Calculated properties

monoclinic hafnium oxide, carbon at the oxygen position, oxygen site having 3 hafnium neighbours, mean distance 2.08 Å, excess of spin-up over spin-down worth 0 μB at charge +4 and 1 μB at charge +3, charge +3 relaxed to a metastable form; DD-r2SCAN (remark: it has rearranged away from the named sites; such barriers missed their lab check, and real ones can be far lower); Marcus electron-capture barrier, q = +4 0.62 eV
alpha-gallium nitride, silicon at the nitrogen position, M_tot = 2 μ_B at q = +1, M_tot = 1 μ_B at q = 0; HSE06 (remark: one charge is never the lowest (negative U); the same atoms are lower as another defect; such barriers missed their lab check, and real ones can be far lower); Marcus electron-capture barrier, q = +1 1.03 eV; nonradiative hole capture barrier in the Marcus approximation, charge state 0 before capture 0.22 eV
c-silicon, substitutional silver, M_tot = 1 μ_B at q = 0, M_tot = 2 μ_B at q = -1; HSE06 (remark: the spin is unsure; other motions may carry the capture; such barriers missed their lab check, and real ones can be far lower); nonradiative hole capture barrier in the Marcus approximation, charge state -1 before capture 0.80 eV
beta-gallium oxide, tellurium at the oxygen position, at the O site with 3 Ga neighbors (average distance 1.91 Å), spin moment 0 μB in the +4 charge state and 1 μB in the +3 charge state; DD-r2SCAN (remark: the same atoms are lower as another defect; a lower electronic state was found; one charge is never the lowest (negative U); one vibration describes it poorly; an unsure charge correction; other motions may carry the capture; the host also self-traps holes; from an extrapolated curve; such barriers missed their lab check, and real ones can be far lower); nonradiative hole capture barrier in the Marcus approximation, charge state +3 before capture 0.02 eV